Simulation summary

TaNb2VTe8 [R3m] / r2SCAN+rVV10 / Bader partial charge averaged over Ta sites 1.29 e / Bader partial charge averaged over Nb sites 1.21 e / Bader partial charge averaged over V sites 1.13 e / Bader partial charge averaged over Te sites -0.60 e
Ca3AlN3 [P6_3/m] / r2SCAN meta-GGA / minimum aluminum–nitrogen bond distance d_min 1.83 angstrom / minimum calcium–nitrogen bond distance d_min 2.39 angstrom
KLiAg2Cl4 [I222] / r2SCAN+rVV10 / volume per atom 23.1 Å³/atom
Sr3In4Bi4 [Immm] / r2SCAN+rVV10 / B_0 37 GPa